Formula & System & Functional & Remark & Result \\
\hline
methyl-terminated amorphous SiO$_{2}$ with residual OH (2.8 Si-CH$_{3}$ and 1.4 OH per nm²), a model of SiOCH & reaction [C4H9O3P]H* + RuCp2 → [C4H9O3P]Ru(C5H5)* + CpH (RuCp2 = bis(cyclopentadienyl)ruthenium) at a full inhibitor layer of butylphosphonic acid (bound by BuPO3H2 + OH* → PC4H10O3* + H2O; 0.7 per nm²), in-plane cell area 1.45 nm² & optB88-vdW//r²SCAN+rVV10 & not checked against measurements; one patch of a glass that a learned potential made; the slab may have a lower form & apparent activation energy relative to the separated reactants 1.15 eV; activation energy from the adsorbed state 2.08 eV; reaction energy from the separated reactants to the adsorbed products 0.18 eV; ΔE$_{r}$ for non-interacting reactants going to non-interacting products 1.49 eV \\
clean W(110) & reaction [C5H4N]* + Hf(MeCp)2Me(OMe) → Me* + [C5H4N]Hf(MeCp)2(OMe)* (Hf(MeCp)2Me(OMe) = methoxo(methyl)bis(methylcyclopentadienyl)hafnium) at a full inhibitor layer of pyridine (bound by pyridine → C5H4N* + ½ H2; 4.7 per nm²), less one molecule per cell,, in-plane cell area 1.48 nm² & rev-vdW-DF2//r²SCAN+rVV10 & not checked against measurements; the top may be a constrained point on the way into the layer & apparent activation energy relative to the separated reactants 0.28 eV \\
clean Ru(0001) & reaction Hf(MeCp)2Me(OMe) → C14H19HfO* + H* (by C-H scission; Hf(MeCp)2Me(OMe) = methoxo(methyl)bis(methylcyclopentadienyl)hafnium) at a full inhibitor layer of butanal (bound by butanal → C4H7O* + ½ H2; 3.8 per nm²), less one molecule per cell,, in-plane cell area 1.57 nm² & rev-vdW-DF2//r²SCAN+rVV10 & not checked against measurements & apparent activation energy relative to the separated reactants 0.18 eV; activation energy from the adsorbed state 1.10 eV; inhibitor-induced shift in transition-state energy (inhibited minus uninhibited surface, each at its best site) 1.91 eV; reaction energy from the separated reactants to the adsorbed products -0.37 eV \\
amorphous Si3N4 with 4.3 NH2 and 4.3 NH per nm² & reaction N-H* + Ru(tmm)(CO)3 → N-Ru(CO)3(tmm·H)* (Ru(tmm)(CO)3 = tricarbonyl(trimethylenemethane)ruthenium) at a full inhibitor layer of butylamine (bound by BuNH2 → C4H11N*; 1.7 per nm²), less one molecule per cell,, 1.16 nm² cell & ωB97M-V//r²SCAN+rVV10 & not checked against measurements; a lower path may exist; from a constrained structure, not a true saddle; its edge-sharing tetrahedra may be unusually reactive; one patch of a glass that a learned potential made; the slab has a lower form; the true top may be higher & apparent activation energy relative to the separated reactants 0.42 eV; activation energy from the adsorbed state 1.23 eV; inhibitor-induced shift in transition-state energy (inhibited minus uninhibited surface, each at its best site) -0.13 eV \\